When the (110) surface of Ca4AgCuN2 (space group Amm2) (7.1 Å film) is calculated with HISS (remark: doubtful: it includes the strain energy of another functional's geometry), the surface energy σ is 1.25 J/m^2.

When a (001)-oriented surface of LiCaAs (space group Pnma, #62) (15.7 Å film) is calculated with r2SCAN, the surface energy σ is 0.88 J/m^2.

We ran PBEsol on a (100)-oriented surface of Ir4Ni (space group I4/m, #87) (8.9 Å film) and found that its surface energy σ is 3.56 J/m^2.

We ran r2SCAN+rVV10 on a (101)-oriented surface of YZr4Ru5 (space group P4/mmm, #123) (9.6 Å film) and found that its surface energy σ is 2.78 J/m^2.